4H-SiC in P6_3mc, substitutional Zn impurity at the C site (ZnC), 4H crystal, h site of the C sublattice, uncharged defect, spin 2S = 2 by HSE06 (partly with r²SCAN force constants) + T-matrix (remark: not checked against measurements; leaves out scattering by the defect's spin or reorientation; from a small supercell, whose images affect the defect strongly) -> f_res,min from the phonon scattering phase shifts, sharp or broad resonance 3.8 THz
HfSiO4 in I41/amd, N on O's site, net spin 1 μB at charge +2 and 0 μB at charge +1, in a metastable form at charge +1 by DD-r²SCAN (remark: one charge is never the lowest (negative U); the same atoms are lower as another defect) -> mass-weighted displacement ΔQ between charge states +2 and +1 2.29 amu^½ Å, largest atomic displacement between the +2 and +1 charge states 0.12 Å